Computed values

Calculations on YCuTe2 (No. 156) with PET-MAD-S 1.6+D3(BJ) (machine-learned potential) yield a lowest optical phonon at the zone centre (negative if imaginary) of 73.23 cm⁻¹.
Calculations on SiGe (No. 119) (biaxial ε_∥ = -2.4%, (001) plane) with PBE yield a lowest optical phonon at the zone centre (negative if imaginary) of 87.88 cm⁻¹.
Calculations on rhombohedral GeTe with PBEsol yield a lowest optical phonon at the zone centre (negative if imaginary) of 73.99 cm⁻¹.
With MACE-MPA-0 (machine-learned potential), we obtain for cubic Laves phase CaPd2 (external pressure of 12 GPa) a lowest optical phonon at the zone centre (negative if imaginary) of 68.62 cm⁻¹.
With PBEsol, we obtain for AlPt3 (No. 221) a lowest optical phonon at the zone centre (negative if imaginary) of 103.3 cm⁻¹.
With MACE-MPA-0+D3(BJ) (machine-learned potential), we obtain for ZnScAlO4 (No. 160) a lowest optical phonon at the zone centre (negative if imaginary) of 91.74 cm⁻¹.
Calculations on HfZrSi2O8 (No. 119) (+3% (001) biaxial strain, out-of-plane dimension fixed) with LDA yield a lowest optical phonon at the zone centre (negative if imaginary) of 167.3 cm⁻¹.
With PET-MAD-S 1.6 (machine-learned potential), we obtain for BaBeS4 (No. 14) a lowest optical phonon at the zone centre (negative if imaginary) of -285.9 cm⁻¹.
Calculations on SnWTe8 (No. 89) with PET-OMat-S (machine-learned potential) yield a lowest optical phonon at the zone centre (negative if imaginary) of 19.50 cm⁻¹.
Calculations on InSc2AlN4 (P3m1) with MACE-MPA-0 (machine-learned potential) yield a lowest optical phonon at the zone centre (negative if imaginary) of 86.08 cm⁻¹.
With PBE, we obtain for cubic KBH4 (No. 216) a lowest optical phonon at the zone centre (negative if imaginary) of 162.3 cm⁻¹, a mean electronic relative permittivity of 2.296, a long-wavelength refractive index (mean over directions) of 1.515 and a birefringence (extraordinary less ordinary index) of 0.000. Experimentally, it has a refractive index of 1.494 (cubic, at 589 nm).
Calculations on KTl2Bi (No. 225) with PBEsol yield a lowest optical phonon at the zone centre (negative if imaginary) of 60.19 cm⁻¹.
Calculations on L12 PtFe3 (No. 221) with PBE yield a lowest optical phonon at the zone centre (negative if imaginary) of 127.6 cm⁻¹.
With PBE, we obtain for CuAu-I ordered GaInAs2 (biaxial ε_∥ = +1%, (001) plane) a lowest optical phonon at the zone centre (negative if imaginary) of 60.47 cm⁻¹.
With SevenNet-l3i5 (machine-learned potential), we obtain for KScHf2O6 (No. 123) a lowest optical phonon at the zone centre (negative if imaginary) of -286.6 cm⁻¹.
Calculations on B3NPAs (No. 156) with PET-MAD-S 1.6 (machine-learned potential) yield a lowest optical phonon at the zone centre (negative if imaginary) of 162.6 cm⁻¹.
With PBEsol, we obtain for CaMg2PBi (No. 156) (+3.6% (11-20) biaxial strain, out-of-plane dimension fixed) a lowest optical phonon at the zone centre (negative if imaginary) of 93.13 cm⁻¹.
Calculations on Mo3Ni (No. 221) with PBE yield a lowest optical phonon at the zone centre (negative if imaginary) of 180.7 cm⁻¹.
Calculations on HfTa3C4 (No. 221) with PBEsol yield a lowest optical phonon at the zone centre (negative if imaginary) of 156.9 cm⁻¹.
Calculations on LiBTe2 (P3m1) with LDA yield a lowest optical phonon at the zone centre (negative if imaginary) of 32.05 cm⁻¹.
With PBEsol, we obtain for Cs2S3 (No. 36) (biaxial ε_∥ = -2%, (010) plane) a lowest optical phonon at the zone centre (negative if imaginary) of 27.94 cm⁻¹.
With PBEsol, we obtain for AlB2-type TiB2 (No. 191) a lowest optical phonon at the zone centre (negative if imaginary) of 525.8 cm⁻¹.
With rev-vdW-DF2, we obtain for Ge2SiC (No. 187) (external pressure of 1 GPa) a lowest optical phonon at the zone centre (negative if imaginary) of -203.1 cm⁻¹.
With PBEsol, we obtain for a two-dimensional (2D) nanosheet of HfSSe (+2.4% in-plane biaxial strain) a lowest optical phonon at the zone centre (negative if imaginary) of 109.7 cm⁻¹.